TASK on r2SCAN+rVV10 geometries gives 2H-MoS2 (space group P63/mmc) with Sn replacing 4.17% of the Mo atoms (7.7×10²⁰ cm⁻³) (bulk layered crystal, periodic array of neutral dopants, at the undoped r2SCAN+rVV10 lattice, site symmetry mm2, no spin-orbit coupling) (remark: not checked against measurements; another form is close in energy, and other methods may prefer it; its carriers are neither clearly free nor bound) a shift on doping of the fourth-lowest level into which the conduction band edge splits (majority spin) of -0.007 eV, a spectral weight of the fourth-lowest level into which the conduction band edge splits (majority spin) of 22 %, a shift on doping of the fifth-lowest level into which the conduction band edge splits (majority spin) of 0.115 eV, a spectral weight of the fifth-lowest level into which the conduction band edge splits (majority spin) of 23 %, a shift on doping of the sixth-lowest level into which the conduction band edge splits (majority spin) of 0.371 eV and a spectral weight of the sixth-lowest level into which the conduction band edge splits (majority spin) of 7.0 %.
HSE06 on r2SCAN geometries predicts that 4H-SiC (P63mc) with Te on 1.56% of the C sites (7.6×10²⁰ cm⁻³) (periodic array of neutral dopants, site beside 4 Si (hexagonal), at the undoped r2SCAN lattice, site symmetry m, no spin-orbit coupling) (remark: not checked against measurements; another form is close in energy, and other methods may prefer it) has a doping-induced energy shift of the fourth-lowest CBM-derived level of 0.120 eV and a CB-edge spectral weight in the fourth-lowest split level of 8 %.
r²SCAN predicts that 4H-SiC:S (P63mc, [S] = 3.0×10²¹ cm⁻³, 6.25% of Si sites) (periodic array of neutral dopants, site beside 4 C (quasi-cubic), at the undoped r2SCAN lattice, site symmetry m, no spin-orbit coupling) (remark: not checked against measurements) has a doping-induced energy shift of the fourth-lowest CBM-derived level of 0.230 eV and a CB-edge spectral weight in the fourth-lowest split level of 12 %.